Crystal & Space group & System & Theory & Remark & Result & lab value \\
\hline
LiBaAs & P-6m2 & - & r2SCAN+rVV10 & - & computed Kane parameter E$_p$ for the transition across the lowest direct bandgap 3.40 eV & - \\
cubic NaTaO3 & Pm-3m & - & r2SCAN+rVV10 & without LO-TO splitting & highest optical phonon frequency at Γ 598 cm-1 & - \\
C$_2$IrTi$_3$ & P6$_3$/mmc & - & r2SCAN, for the best-conducting or the mean polarisation & above a zero of ε1 at 0.54 eV that is too damped to count & lowest plasmon energy for the most conductive or the average polarisation 11.88 eV & - \\
La$_2$O$_{12}$W$_3$ & Pbcn & - & r2SCAN & - & D$_{calc}$ 4.15 g/cm^3; E$_{hull}$ (compound itself excluded from the hull) 49 meV/atom; cohesive energy 6.69 eV per atom & La2O12W3 (C2/c): density 6570 kg/m³ \\
BiIS & P3m1 & - & G0W0@r2SCAN (with r2SCAN's spin-orbit coupling added) & - & computed smallest direct gap from G0W0 with spin-orbit coupling 1.55 eV; computed energy difference between the lowest direct and fundamental quasiparticle gaps (G₀W₀ including spin–orbit coupling) 0.11 eV & - \\
B$_4$Li$_4$Mo & P$\bar{3}$m1 & - & PBEsol with the coupling to phonons & - & linear specific heat coefficient 9.33 mJ/(mol K²) & - \\
Ni$_2$Ta & I4/mmm & wavelength: 633, thickness: 10 & PBE & - & minimum principal-axis plasma energy ħω_p,min 3.80 eV; lowest plasmon excitation energy 16.92 eV; transparency bandwidth above the lowest plasmon energy 0.00 eV; reflectivity R(λ = 633 nm) 53 %; plasmonic figure of merit −ε′/ε″ at 633 nm 0.00; color coordinate L* 80 & - \\
Ti2TaH2 & I4/mmm & - & r2SCAN & - & D$_{calc}$ 8.03 g/cm^3; E$_{hull}$ (compound itself excluded from the hull) 77 meV/atom; cohesive energy 4.66 eV per atom; N(E$_F$) 0.65 per eV per atom & - \\
CHf$_2$S MAX phase & - & - & PBEsol & - & resistivity ρ at 300 K 12.2 μΩ-cm & - \\
BaGa$_2$H$_2$P & Cm & - & G0W0@r2SCAN (with r2SCAN's spin-orbit coupling added) & - & computed smallest direct gap from G0W0 with spin-orbit coupling 1.76 eV; computed energy difference between the lowest direct and fundamental quasiparticle gaps (G₀W₀ including spin–orbit coupling) 0.00 eV & - \\
BaMg2CoH8 & Pmmm & - & r2SCAN & - & computed E$_{gap}$ 0.00 eV & - \\
Li6BeO4 & Pban & - & r2SCAN & - & magnetic moment 0.00 μ_B/atom & - \\